Calculated properties

Within TASK, near-interface V_O, monoclinic ZrO2(001) on amorphous SiO2 (0.5 Å into the monoclinic ZrO2 from interface 2, at a site bonded to 1 Si + 2 Zr) (remark: one site in one model; a metastable level in HSE06; the same calculation in HSE06 missed its lab check) is found to have a trap level Et(+1/0) above EV of monoclinic ZrO2 of 3.15 eV.